Compound, System, Theory, Remark, Nuclear quadrupole interaction constant C_Q(¹¹⁵In) [MHz]
amorphous phase of InGaZnO4 (270 K/ps quench), "In atom (bonded to 6 O at 2.13 to 2.33 Å), defect-free, quenched sample 7", r2SCAN with semicore states, "such values missed their lab check, which had only other elements; a learned potential made the glass", -202